Computed values

compound, space group, functional, remark, calculated band gap [eV]
Na4PuMo4O16, I41/a, HSE06, -, 3.46
CaIrInSn, Amm2, r2SCAN, -, 0.00
ErAgSn, P-62m, HSE06, 4f levels left out, 0.00
Cs4AgI2Cl, P2/m, HSE06, -, 2.64
C4H5N, Pnma, HSE06, -, 5.19
GdPuBr6, C2, HSE06, -, 3.40
C8H7F3O, P212121, HSE06, -, 5.16
Rb3VO(CO3)(O2)2, Cm, HSE06, -, 4.13
C12H8O2N4, C2/m, HSE06, -, 2.00
K2TlNpCl6, P21/c, HSE06, -, 3.67
Cd4OF6, P42/nmc, GW (G₀W₀@r2SCAN), -, 4.60
Mg2Ru5B4, Pbam, r2SCAN, -, 0.00
Ca2Pt3Cu, R-3m, r2SCAN, -, 0.00
ZrAuIn, P63/mmc, HSE06, -, 0.00
Li4Fe3AlO8, R-3m, HSE06, -, 2.94
Ca3YMn3O3(BO3)4, Pm, HSE06, -, 3.15
NdTb3S6, P21/m, HSE06, 4f levels left out, 1.81
ordered Ba0.5Ca0.5SnO3, Pmc21, HSE06, -, 3.33
IrPSe, Pbca, HSE06, -, 2.33
C18H15FO, Pc, r2SCAN+rVV10, -, 3.80
Li2V(CO3)2, P21/c, HSE06, -, 4.12
Ba2CrUO6, Fm-3m, HSE06, -, 3.80
Cs3Rb4KF8, R-3m, HSE06, -, 7.37
Rb2Pa3UO12, R-3m, HSE06, -, 0.00
NbP4O12, C2/c, HSE06, -, 2.37
Ba2PrPaO6, P21/c, HSE06, 4f levels left out, 5.37
CePuH2I4, P-6m2, HSE06, -, 2.87
Cs3V4O8(TeO3)2Cl, Pnnm, HSE06, -, 3.37
HfW2O8, P213, HSE06, -, 5.46
Ca3BiP, R-3c, r2SCAN+rVV10, -, 1.09
C4H8ErNO8, P21, HSE06, 4f levels left out, 6.25
Na2PdS8O26, P21/c, HSE06, -, 3.92